Computed values

Task: estimate the PET-MAD-S 1.6 (machine-learned potential) result for Ta3Nb3W4Mo4 (Cmmm).
Answer: shear modulus (Hill average) 77.28 GPa, Young's modulus (Hill average) 201.2 GPa, highest zone-centre vibration of the computed cell 215.9 cm⁻¹, energy of mixing from Ta3W2Mo2 and Nb3W2Mo2 in the Fmmm structure -2.084 meV/atom, Poisson's ratio (Hill average) 0.302 and longitudinal speed of sound in a polycrystal 4.448 km/s

Task: estimate the PET-MAD-S 1.6 (machine-learned potential) result for Hf₄PdCu (P4/mmm).
Answer: shear modulus (Hill average) 47.06 GPa, Young's modulus (Hill average) 124.4 GPa, elastic constant C11 166.8 GPa, elastic constant C12 68.65 GPa, elastic constant C13 107.0 GPa and elastic constant C33 153.2 GPa

Task: estimate the PET-OMat-S (machine-learned potential) result for Mo4InGeC2 (P-6m2).
Answer: shear modulus (Hill average) 80.56 GPa, Young's modulus (Hill average) 209.9 GPa, elastic constant C11 251.5 GPa, elastic constant C12 109.8 GPa, elastic constant C13 145.8 GPa and elastic constant C33 311.9 GPa

Task: estimate the MACE-MPA-0 (machine-learned potential) result for ZrW₂Cr₃N₆ (P312).
Answer: shear modulus (Hill average) 127.0 GPa, Young's modulus (Hill average) 334.7 GPa, elastic constant C11 436.1 GPa, elastic constant C12 185.0 GPa, elastic constant C13 235.6 GPa and elastic constant C33 626.0 GPa

Task: estimate the PET-OMat-S (machine-learned potential) result for ZrTaNi₄Si₄ (Cmmm).
Answer: shear modulus (Hill average) 68.91 GPa, Young's modulus (Hill average) 183.5 GPa, highest zone-centre vibration of the computed cell 523.0 cm⁻¹, energy of mixing from TaNi2Si2 and ZrNi2Si2 in the I4/mmm structure 5.312 meV/atom, Poisson's ratio (Hill average) 0.331 and longitudinal speed of sound in a polycrystal 5.943 km/s

Q: What does PBEsol give for monoclinic Ag₂CO₃?
A: The shear modulus (Hill average) is 17.70 GPa, the Young's modulus (Hill average) is 48.75 GPa, the Poisson's ratio (Hill average) is 0.378, the longitudinal speed of sound in a polycrystal is 3.809 km/s, the transverse speed of sound in a polycrystal is 1.689 km/s and the elastic Debye temperature is 245.8 K.

Q: What does PBEsol give for Hg3SSe2 (Cc)?
A: The shear modulus (Hill average) is 14.68 GPa, the Young's modulus (Hill average) is 40.40 GPa, the Poisson's ratio (Hill average) is 0.376, the longitudinal speed of sound in a polycrystal is 3.050 km/s, the transverse speed of sound in a polycrystal is 1.360 km/s and the elastic Debye temperature is 151.2 K.

Q: What does PET-OMat-S (machine-learned potential) give for CrCo₅Ga₄ (P4/mmm)?
A: The shear modulus (Hill average) is 72.35 GPa, the Young's modulus (Hill average) is 190.8 GPa, the elastic constant C11 is 229.7 GPa, the elastic constant C12 is 153.0 GPa, the elastic constant C13 is 147.1 GPa and the elastic constant C33 is 226.4 GPa.

Task: estimate the PBEsol result for MgZn₅S₃Se₃ (Cm).
Answer: shear modulus (Hill average) 27.19 GPa, Young's modulus (Hill average) 71.89 GPa and Poisson's ratio (Hill average) 0.322

Q: What does PET-OMat-S (machine-learned potential) give for Hf₃Co₆B₃SiGe₂ (Fmm2)?
A: The shear modulus (Hill average) is 108.9 GPa, the Young's modulus (Hill average) is 276.5 GPa, the highest zone-centre vibration of the computed cell is 519.4 cm⁻¹, the energy of mixing from HfCo2BSi and HfCo2BGe in the I4mm structure is 2.813 meV/atom, the Poisson's ratio (Hill average) is 0.270 and the longitudinal speed of sound in a polycrystal is 5.863 km/s.

Q: What does MACE-MPA-0 (machine-learned potential) give for Zr₅Sc₃Fe₂Co₆ (C2)?
A: The shear modulus (Hill average) is 50.34 GPa, the Young's modulus (Hill average) is 133.0 GPa, the highest zone-centre vibration of the computed cell is 231.6 cm⁻¹, the energy of mixing from Sc4FeCo3 and Zr4FeCo3 in the I4/mmm structure is -27.63 meV/atom, the Poisson's ratio (Hill average) is 0.321 and the longitudinal speed of sound in a polycrystal is 5.253 km/s.

Q: What does SevenNet-l3i5 (machine-learned potential) give for CuFeSb (R3m)?
A: The shear modulus (Hill average) is 18.51 GPa, the Young's modulus (Hill average) is 52.03 GPa, the elastic constant C11 is 143.5 GPa, the elastic constant C12 is 100.3 GPa, the elastic constant C13 is 56.64 GPa and the elastic constant C33 is 127.0 GPa.

Q: What does PBEsol give for SrTiF₆ (R3̄m)?
A: The shear modulus (Hill average) is 15.56 GPa, the Young's modulus (Hill average) is 43.13 GPa, the elastic constant C11 is 85.89 GPa, the elastic constant C12 is 64.64 GPa and the elastic constant C13 is 36.27 GPa.

Q: What does EAM (force field) give for AgCu (P4/mmm)?
A: The shear modulus (Hill average) is 28.47 GPa, the Young's modulus (Hill average) is 78.92 GPa, the elastic constant C11 is 145.3 GPa, the elastic constant C12 is 83.79 GPa, the elastic constant C13 is 113.6 GPa and the elastic constant C33 is 132.1 GPa.

Task: estimate the PET-OMat-S (machine-learned potential) result for Ru₂IrRhCo (C2/c).
Answer: shear modulus (Hill average) 163.3 GPa, Young's modulus (Hill average) 405.5 GPa, highest zone-centre vibration of the computed cell 229.6 cm⁻¹, energy of mixing from Ru2Rh2Co and Ru2Ir2Co in the Immm structure -5.03 meV/atom, Poisson's ratio (Hill average) 0.242 and longitudinal speed of sound in a polycrystal 5.895 km/s

Task: estimate the r2SCAN result for Ca₂SnTe₃ (Immm).
Answer: shear modulus (Hill average) 25.17 GPa, Young's modulus (Hill average) 62.73 GPa, Poisson's ratio (Hill average) 0.246, longitudinal speed of sound in a polycrystal 3.898 km/s, transverse speed of sound in a polycrystal 2.262 km/s and elastic Debye temperature 233.7 K

Task: estimate the Stillinger-Weber (force field) result for ZnHg₂Se₂Te (P1).
Answer: shear modulus (Hill average) 21.17 GPa, Young's modulus (Hill average) 56.32 GPa, highest zone-centre vibration of the computed cell 303.4 cm⁻¹, energy of mixing from Hg3Se2Te and Zn3Se2Te in the P31m structure 5.103 meV/atom, Poisson's ratio (Hill average) 0.330 and longitudinal speed of sound in a polycrystal 3.356 km/s

Task: estimate the MACE-MPA-0 (machine-learned potential) result for Au2PdSn (I-4m2).
Answer: shear modulus (Hill average) 14.14 GPa, Young's modulus (Hill average) 40.65 GPa, elastic constant C11 119.6 GPa, elastic constant C12 103.2 GPa, elastic constant C13 102.2 GPa and elastic constant C33 130.5 GPa

Task: estimate the PET-OMAD-S (machine-learned potential) result for BaRh₂In₅ (Immm).
Answer: shear modulus (Hill average) 25.39 GPa, Young's modulus (Hill average) 66.79 GPa, Poisson's ratio (Hill average) 0.315, longitudinal speed of sound in a polycrystal 3.409 km/s, transverse speed of sound in a polycrystal 1.772 km/s and elastic Debye temperature 206.0 K

Q: What does SevenNet-l3i5 (machine-learned potential) give for K₄Ba₄Hg₄BiSb₃ (P4̄3m)?
A: The shear modulus (Hill average) is 6.02 GPa, the Young's modulus (Hill average) is 16.33 GPa, the highest zone-centre vibration of the computed cell is 107.3 cm⁻¹, the energy of mixing from KBaHgBi and KBaHgSb in the F-43m structure is -0.551 meV/atom, the Poisson's ratio (Hill average) is 0.357 and the longitudinal speed of sound in a polycrystal is 2.192 km/s.

Q: What does MACE-MPA-0 (machine-learned potential) give for BaCaPt (P4/nmm)?
A: The shear modulus (Hill average) is 11.08 GPa, the Young's modulus (Hill average) is 29.96 GPa, the elastic constant C11 is 52.38 GPa, the elastic constant C12 is 19.80 GPa, the elastic constant C13 is 31.49 GPa and the elastic constant C33 is 34.95 GPa.

Q: What does MACE-MPA-0 (machine-learned potential) give for Y6MoO12 (R-3)?
A: The shear modulus (Hill average) is 60.40 GPa, the Young's modulus (Hill average) is 157.8 GPa, the elastic constant C11 is 208.7 GPa, the elastic constant C12 is 107.6 GPa, the elastic constant C13 is 86.90 GPa and the elastic constant C33 is 244.2 GPa.

Q: What does LDA give for RbCaF₃ (P4/mbm)?
A: The shear modulus (Hill average) is 30.32 GPa, the Young's modulus (Hill average) is 78.51 GPa, the elastic constant C11 is 88.78 GPa, the elastic constant C12 is 48.97 GPa and the elastic constant C13 is 39.48 GPa.
Measurements on RbCaF3 (perovskite, Pm-3m) find a shear modulus of 27.28 GPa (298 K, Hill average of measured single-crystal constants, ultrasonic pulse).

Q: What does PET-OMat-S (machine-learned potential) give for V₆CrOsRu₄ (Immm)?
A: The shear modulus (Hill average) is 100.4 GPa, the Young's modulus (Hill average) is 264.6 GPa, the highest zone-centre vibration of the computed cell is 292.5 cm⁻¹, the energy of mixing from V6CrRu5 and V6CrOs5 in the Immm structure is -2.792 meV/atom, the Poisson's ratio (Hill average) is 0.318 and the longitudinal speed of sound in a polycrystal is 6.183 km/s.

Task: estimate the PET-OMat-S (machine-learned potential) result for Au₄Cu₃ (I4/mmm).
Answer: shear modulus (Hill average) 21.06 GPa, Young's modulus (Hill average) 60.06 GPa, elastic constant C11 141.8 GPa, elastic constant C12 127.7 GPa, elastic constant C13 133.5 GPa and elastic constant C33 144.8 GPa

Q: What does HSE06 give for BaAl3GaO7 (P63)?
A: The shear modulus (Hill average) is 86.74 GPa, the Young's modulus (Hill average) is 221.1 GPa, the energy of mixing from BaGa4O7 and BaAl4O7 in the P63/m structure is 11.62 meV/atom, the Poisson's ratio (Hill average) is 0.274, the longitudinal speed of sound in a polycrystal is 7.733 km/s and the transverse speed of sound in a polycrystal is 4.312 km/s.

Task: estimate the PET-OMat-S (machine-learned potential) result for Sc₈Mg₃ZnGa₄ (Pm3̄m).
Answer: shear modulus (Hill average) 35.25 GPa, Young's modulus (Hill average) 89.48 GPa, highest zone-centre vibration of the computed cell 311.1 cm⁻¹, energy of mixing from Sc2ZnGa and Sc2MgGa in the Fm-3m structure -1.373 meV/atom and Poisson's ratio (Hill average) 0.269

Q: What does PBEsol give for Mg₂Al₃GaS₄Se₄ (P1)?
A: The shear modulus (Hill average) is 19.67 GPa, the Young's modulus (Hill average) is 50.27 GPa, the highest zone-centre vibration of the computed cell is 436.7 cm⁻¹, the energy of mixing from MgGa2S2Se2 and MgAl2S2Se2 in the P1 structure is 1.068 meV/atom, the Poisson's ratio (Hill average) is 0.278 and the longitudinal speed of sound in a polycrystal is 4.426 km/s.

Task: estimate the SOGGA11 result for RbKPtTe₂ (Imm2).
Answer: shear modulus (Hill average) 7.45 GPa, Young's modulus (Hill average) 19.49 GPa, Poisson's ratio (Hill average) 0.308, longitudinal speed of sound in a polycrystal 2.375 km/s, transverse speed of sound in a polycrystal 1.251 km/s and elastic Debye temperature 121.7 K

Q: What does PET-OMAD-S (machine-learned potential) give for Mg₅ZrTa₃ (Imm2)?
A: The shear modulus (Hill average) is 35.32 GPa, the Young's modulus (Hill average) is 89.45 GPa, the highest zone-centre vibration of the computed cell is 255.9 cm⁻¹, the energy of mixing from Mg5Zr4 and Mg5Ta4 in the I4/mmm structure is 1.728 meV/atom, the Poisson's ratio (Hill average) is 0.266 and the longitudinal speed of sound in a polycrystal is 4.014 km/s.

Task: estimate the PBEsol result for Hf₂Pt₂AlSb (I4̄2d).
Answer: shear modulus (Hill average) 68.21 GPa, Young's modulus (Hill average) 178.0 GPa, elastic constant C11 227.3 GPa, elastic constant C12 116.0 GPa and elastic constant C13 113.8 GPa

Q: What does SevenNet-l3i5 (machine-learned potential) give for BaSr₂Sc₂O₆ (I4/mmm)?
A: The shear modulus (Hill average) is 43.22 GPa, the Young's modulus (Hill average) is 112.8 GPa, the elastic constant C11 is 131.4 GPa, the elastic constant C12 is 94.75 GPa, the elastic constant C13 is 59.74 GPa and the elastic constant C33 is 174.7 GPa.